We ran DFT (LDA) on a neutral Co-on-Al antisite (11-fold site) in TiCoAl5 in P4/mmm (28-atom cell) and found that its N(E) within ~0.4 eV of E$_F$ is 0.476 states/eV per atom. We ran DFT-PBEsol on an aluminum-on-nickel substitution (site 6 of 8) in orthorhombic MnFe$_3$Co$_4$Ni$_8$ in Pmm2, #25 (doped with 12.5% aluminum) and found that its N(E) within ~0.4 eV of E$_F$ is 0.955 states/eV per atom, its spin polarisation of the electronic states near the Fermi level is -26.73 %, its total spin magnetic moment of the cell is 20.54 μ_B and its maximum local spin moment is 3.112 μ_B.